Calculated properties

When Sc6AlN7 [I4/mmm] is calculated with PET-OMat-S (machine-learned potential), the volume is 11.2 Å³ per atom.